{"compound": "amorphous Si3N4 functionalized with fluorine at 4.3 atoms/nm² and NH at 4.3 groups/nm²", "system": "reaction N-H* + Hf(NEtMe)4 → N-Hf(NEtMe)3* + HNEtMe (Hf(NEtMe)4 = tetrakis(ethylmethylamido)hafnium), in-plane cell area 1.16 nm², pressure of the gas 10 Pa", "method": "transition-state theory on optB88-vdW//r2SCAN+rVV10", "remark": "r2SCAN+rVV10 missed its lab check on sticking probabilities; crowded by its periodic images; its edge-sharing tetrahedra may be unusually reactive; one patch of a glass that a learned potential made; the slab has a lower form; with estimated vibrations", "Arrhenius activation energy of the reaction from the adsorbed state (250 °C) [eV]": 0.50, "log10 of the rate constant of the reaction from the adsorbed state in s⁻¹ (250 °C)": 8.7, "log10 of the reverse rate constant in s⁻¹ (250 °C)": 4.1, "log10 of the reaction probability per collision (250 °C)": -0.2}
{"compound": "bare Pt(111)", "system": "reaction Ru(tmm)(CO)3 → Ru(tmm)(CO)2* + CO* (Ru(tmm)(CO)3 = tricarbonyl(trimethylenemethane)ruthenium) at a full inhibitor layer of 3-hexyne (bound by hexyne → C6H9* + ½ H2; 3.0 per nm²), 1.67 nm² cell, gas at 10 Pa", "method": "transition-state theory on optB88-vdW//r2SCAN+rVV10", "remark": "not checked against measurements; a higher saddle may lie on the way; a surface atom is drawn up, over an unknown barrier; an unconfirmed saddle; the inhibitors move aside, over an unknown barrier; with estimated vibrations", "Arrhenius activation energy of the reaction from the adsorbed state (250 °C) [eV]": 2.63, "log10 of the rate constant of the reaction from the adsorbed state in s⁻¹ (250 °C)": -13.6, "log10 of the reverse rate constant in s⁻¹ (250 °C)": 4.0, "log10 of the forward rate per site in s⁻¹, ignoring the reverse reaction (250 °C)": -20.6}
{"compound": "Si(100)-(2×1):H with one H per dimer atom", "system": "reaction Si-H* + Mo(NtBu)2(NMe2)2 → Si-Mo(NtBu)2(NMe2)* + HNMe2 (Mo(NtBu)2(NMe2)2 = bis(tert-butylimido)bis(dimethylamido)molybdenum), in-plane cell area 2.36 nm², pressure of the gas 10 Pa", "method": "transition-state theory on rev-vdW-DF2//r2SCAN+rVV10", "remark": "this method missed its lab check on sticking probabilities; a higher saddle may lie on the way", "Arrhenius activation energy of the reaction from the adsorbed state (250 °C) [eV]": 0.50, "log10 of the rate constant of the reaction from the adsorbed state in s⁻¹ (250 °C)": 8.5, "log10 of the reaction probability per collision (250 °C)": -5.9}
{"compound": "a-MoO3 surface (4.1 OH nm⁻²) representing the native oxide of molybdenum", "system": "reaction C4H10O3P* + H2 → BuPO3H2 + H* at a full inhibitor layer of butylphosphonic acid (bound by BuPO3H2 + OH* → PC4H10O3* + H2O; 3.4 per nm²), in-plane cell area 1.46 nm², pressure of the gas 10 Pa", "method": "transition-state theory on ωB97M-V//r2SCAN+rVV10", "remark": "r2SCAN+rVV10 missed its lab check on layers' densities and losses; an upper limit; from a constrained structure, not a true saddle; one patch of a glass that a learned potential made; the reference surface relaxed to a lower form; with estimated vibrations", "Arrhenius activation energy of the reaction from the adsorbed state (250 °C) [eV]": 1.82, "log10 of the rate constant of the reaction from the adsorbed state in s⁻¹ (250 °C)": -5.9, "log10 of the reaction probability per collision (250 °C)": -18.6}
{"compound": "Cu (110), bare", "system": "reaction Hf(NMe2)4 → C8H23HfN4* + H* (by C-H scission; Hf(NMe2)4 = tetrakis(dimethylamido)hafnium) at a full inhibitor layer of aniline (bound by aniline → C6H6N* + ½ H2; 3.7 per nm²), less one molecule per cell,, in-plane cell area 1.08 nm², pressure of the gas 10 Pa", "method": "transition-state theory on optB88-vdW//r2SCAN+rVV10", "remark": "not checked against measurements; with estimated vibrations", "Arrhenius activation energy of the reaction from the adsorbed state (250 °C) [eV]": 0.61, "log10 of the rate constant of the reaction from the adsorbed state in s⁻¹ (250 °C)": 7.2, "log10 of the reverse rate constant in s⁻¹ (250 °C)": 12.5, "log10 of the reaction probability per collision (250 °C)": -1.2}
{"compound": "W (110), bare", "system": "reaction CHO2* + H2 → HCOOH + H* at a full inhibitor layer of HCOOH (bound by HCOOH → CHO2* + ½ H2; 7.4 per nm²), in-plane cell area 1.48 nm², pressure of the gas 10 Pa", "method": "transition-state theory on r2SCAN+rVV10", "remark": "this method missed its lab check on layers' densities and losses; a higher saddle may lie on the way", "Arrhenius activation energy of the reaction from the adsorbed state (250 °C) [eV]": 0.91, "log10 of the prefactor of the reaction from the adsorbed state in s⁻¹ (250 °C)": 11.7, "log10 of the rate constant of the reaction from the adsorbed state in s⁻¹ (250 °C)": 2.9, "log10 of the reverse rate constant in s⁻¹ (250 °C)": 12.7, "log10 of the reaction probability per collision (250 °C)": -16.3}
{"compound": "bare TiN(100)", "system": "reaction [C6H5N]H* + Mn(iPr-amd)2 → [C6H5N]Mn(iPr-amd)* + HiPr-amd (Mn(iPr-amd)2 = bis(N,N'-diisopropylacetamidinato)manganese) at a full inhibitor layer of aniline (bound by aniline → C6H6N* + ½ H2; 4.5 per nm²), less one molecule per cell,, 1.78 nm² cell, gas at 10 Pa", "method": "transition-state theory on r2SCAN+rVV10", "remark": "not checked against measurements; a higher saddle may lie on the way; an unconfirmed saddle; with estimated vibrations", "Arrhenius activation energy of the reaction from the adsorbed state (250 °C) [eV]": 2.75, "log10 of the prefactor of the reaction from the adsorbed state in s⁻¹ (250 °C)": 12.1, "log10 of the rate constant of the reaction from the adsorbed state in s⁻¹ (250 °C)": -14.4, "log10 of the reverse rate constant in s⁻¹ (250 °C)": 11.4, "log10 of the reaction probability per collision (250 °C)": -27.4}
{"compound": "(101) face of α-cristobalite (SiO2) bearing 4.9 single silanol groups per square nanometer", "system": "reaction O-H* + Ru(tmm)(CO)3 → O-Ru(CO)3(tmm·H)* (Ru(tmm)(CO)3 = tricarbonyl(trimethylenemethane)ruthenium) at a full inhibitor layer of (dimethylamino)trimethylsilane (bound by SiMe3(NMe2) + H* → SiC3H9* + C2H7N; 2.5 per nm²), in-plane cell area 1.63 nm², pressure of the gas 10 Pa", "method": "transition-state theory on rev-vdW-DF2//r2SCAN+rVV10", "remark": "not checked against measurements; from a constrained structure, not a true saddle; with estimated vibrations", "Arrhenius activation energy of the reaction from the adsorbed state (250 °C) [eV]": 2.36, "log10 of the rate constant of the reaction from the adsorbed state in s⁻¹ (250 °C)": -10.3, "log10 of the reverse rate constant in s⁻¹ (250 °C)": 5.5, "log10 of the forward rate per site in s⁻¹, ignoring the reverse reaction (250 °C)": -20.9}
{"compound": "a-Al2O3 slab with 7.2 surface OH per nm²", "system": "reaction [C6H6N]* + WOCl4 → Cl* + [C6H6N]WOCl3 at a full inhibitor layer of aniline (bound by aniline + OH* → C6H6N* + H2O; 4.5 per nm²), in-plane cell area 1.11 nm², pressure of the gas 10 Pa", "method": "transition-state theory on rev-vdW-DF2//r2SCAN+rVV10", "remark": "not checked against measurements; from a constrained structure, not a true saddle; one patch of a glass that a learned potential made; the constraint may raise the top; the slab has a lower form; with estimated vibrations", "Arrhenius activation energy of the reaction from the adsorbed state (400 °C) [eV]": 2.47, "log10 of the rate constant of the reaction from the adsorbed state in s⁻¹ (400 °C)": -5.7, "log10 of the reaction probability per collision (400 °C)": -19.9}
{"compound": "bare Mo(110)", "system": "reaction ZnEt2 → C4H9Zn* + H* (by C-H scission; ZnEt2 = diethylzinc) at a full inhibitor layer of butanethiol (bound by BuSH → C4H9S* + ½ H2; 5.9 per nm²), less one molecule per cell,, 1.54 nm² cell, gas at 10 Pa", "method": "transition-state theory on rev-vdW-DF2//r2SCAN+rVV10", "remark": "not checked against measurements; from a constrained structure, not a true saddle; other bonds change too; the top may be a constrained point on the way into the layer; with estimated vibrations", "Arrhenius activation energy of the reaction from the adsorbed state (250 °C) [eV]": 0.33, "log10 of the rate constant of the reaction from the adsorbed state in s⁻¹ (250 °C)": 8.9, "log10 of the reverse rate constant in s⁻¹ (250 °C)": -2.8, "log10 of the reaction probability per collision (250 °C)": -5.9}
{"compound": "bare Ru(0001)", "system": "reaction HfCl4 → HfCl3* + Cl* at a full inhibitor layer of acetone (bound by acetone → C3H5O* + ½ H2; 4.4 per nm²), 1.57 nm² cell, gas at 10 Pa", "method": "transition-state theory on rev-vdW-DF2//r2SCAN+rVV10", "remark": "not checked against measurements; from a constrained structure, not a true saddle; the inhibitors move aside, over an unknown barrier; the top may be a constrained point on the way into the layer; with estimated vibrations", "Arrhenius activation energy of the reaction from the adsorbed state (250 °C) [eV]": 0.18, "log10 of the rate constant of the reaction from the adsorbed state in s⁻¹ (250 °C)": 11.4, "log10 of the reverse rate constant in s⁻¹ (250 °C)": 6.4, "log10 of the forward rate per site in s⁻¹, ignoring the reverse reaction (250 °C)": 2.6}
{"compound": "monoclinic ZrO2(-111), hydroxylated (4.5 bridging OH per nm²)", "system": "reaction O-[C3H9Si]* + HfCl4 → O-HfCl3* + [C3H9Si]Cl at a full inhibitor layer of (dimethylamino)trimethylsilane (bound by SiMe3(NMe2) + H* → SiC3H9* + C2H7N; 3.0 per nm²), in-plane cell area 1.33 nm², pressure of the gas 10 Pa", "method": "transition-state theory on rev-vdW-DF2//r2SCAN+rVV10", "remark": "not checked against measurements; from a constrained structure, not a true saddle; the top may be a constrained point on the way into the layer; with estimated vibrations", "Arrhenius activation energy of the reaction from the adsorbed state (250 °C) [eV]": 0.98, "log10 of the rate constant of the reaction from the adsorbed state in s⁻¹ (250 °C)": 1.1, "log10 of the reaction probability per collision (250 °C)": -13.6}
{"compound": "a-HfO2 slab with 6.7 surface OH per nm²", "system": "reaction Hf(NMe2)4 → HfC8H24N4(H)* (in which the surface's O-H bond parts, with what it took from the surface in brackets; Hf(NMe2)4 = tetrakis(dimethylamido)hafnium) at a full inhibitor layer of butyl(dimethylamino)dimethylsilane (bound by SiMe2(nBu)(NMe2) + H* → SiC6H15* + C2H7N; 2.5 per nm²), in-plane cell area 1.19 nm², pressure of the gas 10 Pa", "method": "transition-state theory on r2SCAN+rVV10", "remark": "not checked against measurements; one patch of a glass that a learned potential made; with estimated vibrations", "Arrhenius activation energy of the reaction from the adsorbed state (250 °C) [eV]": 1.32, "log10 of the prefactor of the reaction from the adsorbed state in s⁻¹ (250 °C)": 9.9, "log10 of the rate constant of the reaction from the adsorbed state in s⁻¹ (250 °C)": -2.8, "log10 of the forward rate per site in s⁻¹, ignoring the reverse reaction (250 °C)": -11.9}
{"compound": "disordered RuO2 layer on Ru(0001), with 3.8 OH per nm² (a model of ruthenium's native oxide)", "system": "reaction O-H* + Ru(EtCp)2 → O-Ru(EtCp)* + EtCpH (Ru(EtCp)2 = bis(ethylcyclopentadienyl)ruthenium) at a full inhibitor layer of bis(dimethylamino)dimethylsilane (bound by SiMe2(NMe2)2 + H* → SiC4H12N* + C2H7N; 1.9 per nm²), 1.57 nm² cell, gas at 10 Pa", "method": "transition-state theory on rev-vdW-DF2//r2SCAN+rVV10", "remark": "not checked against measurements; a spectator ligand has slipped on or left its metal; its electronic state is in doubt; one patch of a glass that a learned potential made; with estimated vibrations", "Arrhenius activation energy of the reaction from the adsorbed state (250 °C) [eV]": 2.60, "log10 of the rate constant of the reaction from the adsorbed state in s⁻¹ (250 °C)": -12.5, "log10 of the reaction probability per collision (250 °C)": -26.6}
{"compound": "(0001)-oriented wurtzite ZnO with a hydroxyl-terminated surface carrying 5.6 bridged OH groups/nm²", "system": "reaction O-[C3H9Si]* + HfCl4 → O-HfCl3* + [C3H9Si]Cl at a full inhibitor layer of (dimethylamino)trimethylsilane (bound by SiMe3(NMe2) + H* → SiC3H9* + C2H7N; 2.8 per nm²), in-plane cell area 1.44 nm², pressure of the gas 10 Pa", "method": "transition-state theory on r2SCAN+rVV10", "remark": "not checked against measurements; from a constrained structure, not a true saddle; the polar slab has an unscreened field; the top may be a constrained point on the way into the layer; with estimated vibrations", "Arrhenius activation energy of the reaction from the adsorbed state (250 °C) [eV]": 0.47, "log10 of the prefactor of the reaction from the adsorbed state in s⁻¹ (250 °C)": 12.1, "log10 of the rate constant of the reaction from the adsorbed state in s⁻¹ (250 °C)": 7.6, "log10 of the reaction probability per collision (250 °C)": -6.8}
{"compound": "hydroxylated hexagonal La2O3(0001), with 10.0 OH per nm²", "system": "reaction [C6H6N]* + HfCl4 → Cl* + [C6H6N]HfCl3 at a full inhibitor layer of aniline (bound by aniline + OH* → C6H6N* + H2O; 3.3 per nm²), 1.20 nm² cell, gas at 10 Pa", "method": "transition-state theory on optB88-vdW//r2SCAN+rVV10", "remark": "not checked against measurements; from a constrained structure, not a true saddle; the constraint may raise the top; the products lie above the transition state; the slab has a lower form; the surface has many forms, and lower ones may exist; with estimated vibrations", "Arrhenius activation energy of the reaction from the adsorbed state (250 °C) [eV]": 0.42, "log10 of the rate constant of the reaction from the adsorbed state in s⁻¹ (250 °C)": 9.1, "log10 of the reaction probability per collision (250 °C)": -3.3}
{"compound": "Ge(100)-(2×1), with one H on each dimer atom", "system": "reaction Ge-H* + Ru(tmm)(CO)3 → Ge-Ru(CO)3(tmm·H)* (Ru(tmm)(CO)3 = tricarbonyl(trimethylenemethane)ruthenium), 1.28 nm² cell, gas at 10 Pa", "method": "transition-state theory on rev-vdW-DF2//r2SCAN+rVV10", "remark": "this method missed its lab check on sticking probabilities", "Arrhenius activation energy of the reaction from the adsorbed state (250 °C) [eV]": 1.23, "log10 of the rate constant of the reaction from the adsorbed state in s⁻¹ (250 °C)": 1.9, "log10 of the reverse rate constant in s⁻¹ (250 °C)": -3.2, "log10 of the reaction probability per collision (250 °C)": -12.7}
{"compound": "Co (0001), bare", "system": "reaction C5H7O2* + H2 → Hacac + H* at a full inhibitor layer of acetylacetone (enol) (bound by Hacac → C5H7O2* + ½ H2; 2.7 per nm²), in-plane cell area 1.47 nm², pressure of the gas 10 Pa", "method": "transition-state theory on optB88-vdW//r2SCAN+rVV10", "remark": "r2SCAN+rVV10 missed its lab check on layers' densities and losses", "Arrhenius activation energy of the reaction from the adsorbed state (250 °C) [eV]": 1.14, "log10 of the rate constant of the reaction from the adsorbed state in s⁻¹ (250 °C)": -0.1, "log10 of the reaction probability per collision (250 °C)": -13.1}
{"compound": "GaN(0001) fully covered by OH and H2O in a 3:1 ratio, one per top Ga site", "system": "reaction O-H* + Ru(EtCp)2 → O-Ru(EtCp)* + EtCpH (Ru(EtCp)2 = bis(ethylcyclopentadienyl)ruthenium), in-plane cell area 1.05 nm², pressure of the gas 10 Pa", "method": "transition-state theory on HSE06-D3(BJ)//r2SCAN+rVV10", "remark": "r2SCAN+rVV10 missed its lab check on sticking probabilities; a lower path may exist; the polar slab has an unscreened field; the slab has a lower form", "Arrhenius activation energy of the reaction from the adsorbed state (250 °C) [eV]": 2.65, "log10 of the rate constant of the reaction from the adsorbed state in s⁻¹ (250 °C)": -13.3, "log10 of the reverse rate constant in s⁻¹ (250 °C)": 4.4, "log10 of the reaction probability per collision (250 °C)": -23.8}
{"compound": "wurtzite CoO(0001) with 5.7 bridging OH per nm² (a model of cobalt's native oxide), carrying the product of O-H* + RuCpEt(CO)2 → O-RuEt(CO)2* + CpH", "system": "reaction RuEt(CO)2* + H2 → RuH(CO)2* + C2H6, in-plane cell area 1.40 nm², pressure of the gas 10 Pa", "method": "transition-state theory on rev-vdW-DF2//r2SCAN+rVV10", "remark": "not checked against measurements; a higher saddle may lie on the way; this method nearly closes the oxide's gap", "Arrhenius activation energy of the reaction from the adsorbed state (250 °C) [eV]": 0.90, "log10 of the rate constant of the reaction from the adsorbed state in s⁻¹ (250 °C)": 1.8, "log10 of the reverse rate constant in s⁻¹ (250 °C)": -3.6, "log10 of the reaction probability per collision (250 °C)": -11.5}
{"compound": "amorphous Si2N2O (1.7 NH2/nm², 3.4 OH/nm², 3.4 NH/nm²)", "system": "reaction O-H* + Hf(MeCp)2Me(OMe) → O-Hf(MeCp)2Me* + MeOH (Hf(MeCp)2Me(OMe) = methoxo(methyl)bis(methylcyclopentadienyl)hafnium), in-plane cell area 1.18 nm², pressure of the gas 10 Pa", "method": "transition-state theory on HSE06-D3(BJ)//r2SCAN+rVV10", "remark": "r2SCAN+rVV10 missed its lab check on sticking probabilities; its edge-sharing tetrahedra may be unusually reactive; one patch of a glass that a learned potential made; the slab has a lower form", "Arrhenius activation energy of the reaction from the adsorbed state (250 °C) [eV]": 0.60, "log10 of the rate constant of the reaction from the adsorbed state in s⁻¹ (250 °C)": 5.3, "log10 of the reverse rate constant in s⁻¹ (250 °C)": 12.9, "log10 of the reaction probability per collision (250 °C)": -2.2}
{"compound": "amorphous TiO2 with 4.1 OH per nm², carrying the product of O-H* + Mo(NtBu)2(NMe2)2 → O-Mo(NtBu)2(NMe2)* + HNMe2", "system": "reaction Mo(NtBu)2(NMe2)* + H2 → MoH(NtBu)2* + HNMe2 (with further changes of bonds), 1.46 nm² cell, gas at 10 Pa", "method": "transition-state theory on optB88-vdW//r2SCAN+rVV10", "remark": "not checked against measurements; one patch of a glass that a learned potential made; other bonds change too; the precursor's own reaction is doubtful", "Arrhenius activation energy of the reaction from the adsorbed state (250 °C) [eV]": 0.49, "log10 of the rate constant of the reaction from the adsorbed state in s⁻¹ (250 °C)": 6.5, "log10 of the reverse rate constant in s⁻¹ (250 °C)": 4.1, "Arrhenius activation energy of desorption of the gaseous product (250 °C) [eV]": 0.97, "log10 of the rate constant of desorption of the gaseous product in s⁻¹ (250 °C)": 8.1, "log10 of the reaction probability per collision (250 °C)": -7.4}
{"compound": "bare TiSi2(001) in the C54 phase", "system": "reaction C5H7O2* + H2O → Hacac + OH* at a full inhibitor layer of acetylacetone (enol) (bound by Hacac → C5H7O2* + H*; 2.6 per nm²), in-plane cell area 1.57 nm², pressure of the gas 10 Pa", "method": "transition-state theory on rev-vdW-DF2//r2SCAN+rVV10", "remark": "r2SCAN+rVV10 missed its lab check on layers' densities and losses; includes a rearrangement of the surface; the slab has a lower form", "Arrhenius activation energy of the reaction from the adsorbed state (250 °C) [eV]": 0.57, "log10 of the rate constant of the reaction from the adsorbed state in s⁻¹ (250 °C)": 8.5}
{"compound": "a-WO3 surface (4.1 OH nm⁻²) representing the native oxide of tungsten", "system": "reaction [C4H9O3P]H* + HfCl4 → [C4H9O3P]HfCl3* + HCl at a full inhibitor layer of butylphosphonic acid (bound by BuPO3H2 + OH* → PC4H10O3* + H2O; 1.4 per nm²), in-plane cell area 1.46 nm², pressure of the gas 10 Pa", "method": "transition-state theory on ωB97M-V//r2SCAN+rVV10", "remark": "not checked against measurements; an unconfirmed saddle; one patch of a glass that a learned potential made; with estimated vibrations", "Arrhenius activation energy of the reaction from the adsorbed state (250 °C) [eV]": 0.51, "log10 of the rate constant of the reaction from the adsorbed state in s⁻¹ (250 °C)": 8.1, "log10 of the reaction probability per collision (250 °C)": 0.0}